Calculated properties

single V adatom on the Pd(100) surface by GGA-PBEsol (remark: the same calculation in r2SCAN+rVV10 missed its lab check on metal adatoms; one such structure, met by chance) -> adsorption energy from the free atom, once it has entered or rearranged the surface -6.834 eV
single Ta atom adsorbed at an A-type, square-microfaceted step of Cu(111) by r2SCAN+rVV10 (remark: this method missed its lab check on metal adatoms; functionals disagree on its spin; one such structure, met by chance) -> adsorption energy from the free atom, once it has entered or rearranged the surface -6.241 eV
isolated Mg_ad on Cl:Si(100)-(2×1) (one Si–Cl bond per dimer atom) by r2SCAN+rVV10 (remark: this method missed its lab check on metal adatoms; one such structure, met by chance) -> adsorption energy from the free atom, once it has entered or rearranged the surface -2.355 eV
single cobalt adatom on Mo(110) whose surface layer is a quarter Bi by r2SCAN+rVV10 (remark: this method missed its lab check on metal adatoms; a lower site may have been missed; functionals disagree on its spin; the added element's arrangement is assumed; one such structure, met by chance) -> adsorption energy from the free atom, once it has entered or rearranged the surface -5.315 eV
atomic N on a single ZrS2 sheet (1T polytype, isolated adatom) by r2SCAN+rVV10 (remark: not checked against measurements; one such structure, met by chance) -> adsorption energy from the free atom, once it has entered or rearranged the surface -3.221 eV
single molybdenum adatom on Al(111) whose surface layer is a quarter Zr by r2SCAN+rVV10 (remark: this method missed its lab check on metal adatoms; probably depends on the cell's size; functionals disagree on its spin; the added element's arrangement is assumed; one such structure, met by chance) -> adsorption energy from the free atom, once it has entered or rearranged the surface -3.336 eV
Ta/Au(111) (single adatom, 1.5% biaxial tensile strain) by r2SCAN+rVV10 (remark: this method missed its lab check on metal adatoms; one such structure, met by chance) -> adsorption energy from the free atom, once it has entered or rearranged the surface -6.283 eV